Calculated properties

We ran TASK on V_O–S complex near the a-HfO₂/a-In₂O₃ interface (a-HfO₂ side of interface 1, d = 2.0 Å) (remark: one site in one model; a metastable level in HSE06; includes a wider rearrangement of the stack; the same calculation in HSE06 missed its lab check) and found that its +6/+4 trap level above the valence band edge of amorphous In₂O₃ is 1.26 eV.